Simulation summary

[r²SCAN+SOC] Sn₅CaTe₆ [#12], p-type conduction (remark: The undoped crystal's own electrons and holes change the coefficient by 10 μV/K or more up to 10¹⁸ per cm³ at 600 K and up to 10¹⁹ at 900 K, and the second set's often at heavier doping and lower temperature too. Those values hang on the gap, and on giving electrons and holes the same relaxation time. r2SCAN usually makes a gap too narrow. HSE06 gives these bands a gap of 0.51 eV): 900 K Seebeck coefficient when doped to 1e+18 carriers per cubic centimeter = 96 uV/K, 900 K Seebeck coefficient when doped to 1e+19 carriers per cubic centimeter = 311 uV/K, 900 K Seebeck coefficient when doped to 1e+20 carriers per cubic centimeter = 225 uV/K, 900 K Seebeck coefficient when doped to 1e+21 carriers per cubic centimeter = 89 uV/K
[HSE06+SOC] BaTe2 [Pnma], holes: 900 K Seebeck coefficient when doped to 1e+18 carriers per cubic centimeter = -24 uV/K, 900 K Seebeck coefficient when doped to 1e+19 carriers per cubic centimeter = 406 uV/K, 900 K Seebeck coefficient when doped to 1e+20 carriers per cubic centimeter = 293 uV/K, 900 K Seebeck coefficient when doped to 1e+21 carriers per cubic centimeter = 108 uV/K
[r²SCAN+SOC] BaNb₂O₁₁As₂ [#166], p-type conduction: 900 K Seebeck coefficient when doped to 1e+18 carriers per cubic centimeter = 844 uV/K, 900 K Seebeck coefficient when doped to 1e+19 carriers per cubic centimeter = 646 uV/K, 900 K Seebeck coefficient when doped to 1e+20 carriers per cubic centimeter = 448 uV/K, 900 K Seebeck coefficient when doped to 1e+21 carriers per cubic centimeter = 250 uV/K
[HSE06+SOC] Pt₃Cs₂S₄ [#69], p-type conduction: 900 K Seebeck coefficient when doped to 1e+18 carriers per cubic centimeter = 749 uV/K, 900 K Seebeck coefficient when doped to 1e+19 carriers per cubic centimeter = 551 uV/K, 900 K Seebeck coefficient when doped to 1e+20 carriers per cubic centimeter = 354 uV/K, 900 K Seebeck coefficient when doped to 1e+21 carriers per cubic centimeter = 168 uV/K
[r²SCAN+SOC] tin disulfide [#166], p-type conduction: 900 K Seebeck coefficient when doped to 1e+18 carriers per cubic centimeter = 863 uV/K, 900 K Seebeck coefficient when doped to 1e+19 carriers per cubic centimeter = 665 uV/K, 900 K Seebeck coefficient when doped to 1e+20 carriers per cubic centimeter = 467 uV/K, 900 K Seebeck coefficient when doped to 1e+21 carriers per cubic centimeter = 270 uV/K
[HSE06+SOC] magnesium orthoborate [#58], p-type conduction: 900 K Seebeck coefficient when doped to 1e+18 carriers per cubic centimeter = 878 uV/K, 900 K Seebeck coefficient when doped to 1e+19 carriers per cubic centimeter = 680 uV/K, 900 K Seebeck coefficient when doped to 1e+20 carriers per cubic centimeter = 481 uV/K, 900 K Seebeck coefficient when doped to 1e+21 carriers per cubic centimeter = 284 uV/K
[HSE06+SOC] SnHfS₃ [#62], p-type conduction: 900 K Seebeck coefficient when doped to 1e+18 carriers per cubic centimeter = 634 uV/K, 900 K Seebeck coefficient when doped to 1e+19 carriers per cubic centimeter = 436 uV/K, 900 K Seebeck coefficient when doped to 1e+20 carriers per cubic centimeter = 243 uV/K, 900 K Seebeck coefficient when doped to 1e+21 carriers per cubic centimeter = 77 uV/K
[HSE06+SOC] Zn₂Ge₂As₃P [#5], p-type conduction: 900 K Seebeck coefficient when doped to 1e+18 carriers per cubic centimeter = 626 uV/K, 900 K Seebeck coefficient when doped to 1e+19 carriers per cubic centimeter = 430 uV/K, 900 K Seebeck coefficient when doped to 1e+20 carriers per cubic centimeter = 245 uV/K, 900 K Seebeck coefficient when doped to 1e+21 carriers per cubic centimeter = 105 uV/K
[r²SCAN+U+SOC] TaCoSr₂O₆ [#225], p-type conduction: 900 K Seebeck coefficient when doped to 1e+18 carriers per cubic centimeter = 931 uV/K, 900 K Seebeck coefficient when doped to 1e+19 carriers per cubic centimeter = 733 uV/K, 900 K Seebeck coefficient when doped to 1e+20 carriers per cubic centimeter = 534 uV/K, 900 K Seebeck coefficient when doped to 1e+21 carriers per cubic centimeter = 336 uV/K
[r²SCAN+SOC] åkermanite (dicalcium magnesium disilicate), electrons in the conduction band: 900 K Seebeck coefficient when doped to 1e+18 carriers per cubic centimeter = -548 uV/K, 900 K Seebeck coefficient when doped to 1e+19 carriers per cubic centimeter = -351 uV/K, 900 K Seebeck coefficient when doped to 1e+20 carriers per cubic centimeter = -168 uV/K
[HSE06+SOC] C₁₀H₈CdN₂O₄S [#113], electrons in the conduction band (remark: The electrons are so heavy that they may hop rather than move in bands, which the calculation assumes): 900 K Seebeck coefficient when doped to 1e+18 carriers per cubic centimeter = -758 uV/K, 900 K Seebeck coefficient when doped to 1e+19 carriers per cubic centimeter = -559 uV/K, 900 K Seebeck coefficient when doped to 1e+20 carriers per cubic centimeter = -360 uV/K, 900 K Seebeck coefficient when doped to 1e+21 carriers per cubic centimeter = -151 uV/K
[r²SCAN+SOC] C₆H₃Li₂N₃O₇ [#4], p-type conduction (remark: The holes are so heavy that they may hop rather than move in bands, which the calculation assumes): 900 K Seebeck coefficient when doped to 1e+18 carriers per cubic centimeter = 784 uV/K, 900 K Seebeck coefficient when doped to 1e+19 carriers per cubic centimeter = 586 uV/K, 900 K Seebeck coefficient when doped to 1e+20 carriers per cubic centimeter = 386 uV/K, 900 K Seebeck coefficient when doped to 1e+21 carriers per cubic centimeter = 180 uV/K
[HSE06+SOC] BaCa₆O₁₇P₄ [#166], electrons in the conduction band: 900 K Seebeck coefficient when doped to 1e+18 carriers per cubic centimeter = -566 uV/K, 900 K Seebeck coefficient when doped to 1e+19 carriers per cubic centimeter = -369 uV/K, 900 K Seebeck coefficient when doped to 1e+20 carriers per cubic centimeter = -182 uV/K, 900 K Seebeck coefficient when doped to 1e+21 carriers per cubic centimeter = -43 uV/K
[HSE06+SOC] InCuSr₂O₃S [#129], p-type conduction: 900 K Seebeck coefficient when doped to 1e+18 carriers per cubic centimeter = 698 uV/K, 900 K Seebeck coefficient when doped to 1e+19 carriers per cubic centimeter = 499 uV/K, 900 K Seebeck coefficient when doped to 1e+20 carriers per cubic centimeter = 301 uV/K, 900 K Seebeck coefficient when doped to 1e+21 carriers per cubic centimeter = 109 uV/K
[HSE06+SOC] LiTiO(PO4) [Pnma], electrons (remark: The electrons are so heavy that they may hop rather than move in bands, which the calculation assumes): 900 K Seebeck coefficient when doped to 1e+18 carriers per cubic centimeter = -890 uV/K, 900 K Seebeck coefficient when doped to 1e+19 carriers per cubic centimeter = -692 uV/K, 900 K Seebeck coefficient when doped to 1e+20 carriers per cubic centimeter = -494 uV/K, 900 K Seebeck coefficient when doped to 1e+21 carriers per cubic centimeter = -296 uV/K
[r²SCAN+SOC] langasite-type HfGa₅La₃O₁₄, p-type conduction: 900 K Seebeck coefficient when doped to 1e+18 carriers per cubic centimeter = 831 uV/K, 900 K Seebeck coefficient when doped to 1e+19 carriers per cubic centimeter = 633 uV/K, 900 K Seebeck coefficient when doped to 1e+20 carriers per cubic centimeter = 434 uV/K, 900 K Seebeck coefficient when doped to 1e+21 carriers per cubic centimeter = 235 uV/K
[HSE06+SOC] barium metavanadate [#162], p-type conduction: 900 K Seebeck coefficient when doped to 1e+18 carriers per cubic centimeter = 698 uV/K, 900 K Seebeck coefficient when doped to 1e+19 carriers per cubic centimeter = 501 uV/K, 900 K Seebeck coefficient when doped to 1e+20 carriers per cubic centimeter = 310 uV/K, 900 K Seebeck coefficient when doped to 1e+21 carriers per cubic centimeter = 162 uV/K
[HSE06+SOC] Sn₃In₄O₁₂ [#1], electrons in the conduction band: 900 K Seebeck coefficient when doped to 1e+18 carriers per cubic centimeter = -439 uV/K, 900 K Seebeck coefficient when doped to 1e+19 carriers per cubic centimeter = -246 uV/K, 900 K Seebeck coefficient when doped to 1e+20 carriers per cubic centimeter = -90 uV/K
[r²SCAN+SOC] tantala [#51], electrons in the conduction band: 900 K Seebeck coefficient when doped to 1e+18 carriers per cubic centimeter = -644 uV/K, 900 K Seebeck coefficient when doped to 1e+19 carriers per cubic centimeter = -447 uV/K, 900 K Seebeck coefficient when doped to 1e+20 carriers per cubic centimeter = -258 uV/K, 900 K Seebeck coefficient when doped to 1e+21 carriers per cubic centimeter = -116 uV/K
[r²SCAN+SOC] FePS [P21/c], electrons (remark: The undoped crystal's own electrons and holes change the coefficient by 10 μV/K or more up to 10¹⁸ per cm³ at 600 K and up to 10²⁰ at 900 K, and the second set's often at heavier doping and lower temperature too. Those values hang on the gap, and on giving electrons and holes the same relaxation time. r2SCAN usually makes a gap too narrow): 900 K Seebeck coefficient when doped to 1e+18 carriers per cubic centimeter = -81 uV/K, 900 K Seebeck coefficient when doped to 1e+19 carriers per cubic centimeter = -197 uV/K, 900 K Seebeck coefficient when doped to 1e+20 carriers per cubic centimeter = -341 uV/K, 900 K Seebeck coefficient when doped to 1e+21 carriers per cubic centimeter = -181 uV/K
[r²SCAN+SOC] Li₅NBr₂ [#71], electrons in the conduction band: 900 K Seebeck coefficient when doped to 1e+18 carriers per cubic centimeter = -518 uV/K, 900 K Seebeck coefficient when doped to 1e+19 carriers per cubic centimeter = -322 uV/K, 900 K Seebeck coefficient when doped to 1e+20 carriers per cubic centimeter = -150 uV/K
[r²SCAN+SOC] vanadium diphosphide [#12], p-type conduction (remark: The undoped crystal's own electrons and holes change the coefficient by 10 μV/K or more up to 10²¹ per cm³ at 300 K, up to 10²¹ at 600 K and up to 10²¹ at 900 K, and the second set's often at heavier doping and lower temperature too. Those values, of which some even have their sign reversed, hang on the overlap, and on giving electrons and holes the same relaxation time. r2SCAN can close a real gap. HSE06 gives these bands no gap): 900 K Seebeck coefficient when doped to 1e+18 carriers per cubic centimeter = -7 uV/K, 900 K Seebeck coefficient when doped to 1e+19 carriers per cubic centimeter = -6 uV/K, 900 K Seebeck coefficient when doped to 1e+20 carriers per cubic centimeter = 0 uV/K, 900 K Seebeck coefficient when doped to 1e+21 carriers per cubic centimeter = 50 uV/K
[HSE06+SOC] Al₂ScF₉ [#164], p-type conduction: 900 K Seebeck coefficient when doped to 1e+18 carriers per cubic centimeter = 888 uV/K, 900 K Seebeck coefficient when doped to 1e+19 carriers per cubic centimeter = 689 uV/K, 900 K Seebeck coefficient when doped to 1e+20 carriers per cubic centimeter = 491 uV/K, 900 K Seebeck coefficient when doped to 1e+21 carriers per cubic centimeter = 292 uV/K
[r²SCAN+SOC] CsLuS2 [R-3m], electrons: 900 K Seebeck coefficient when doped to 1e+18 carriers per cubic centimeter = -650 uV/K, 900 K Seebeck coefficient when doped to 1e+19 carriers per cubic centimeter = -452 uV/K, 900 K Seebeck coefficient when doped to 1e+20 carriers per cubic centimeter = -258 uV/K, 900 K Seebeck coefficient when doped to 1e+21 carriers per cubic centimeter = -97 uV/K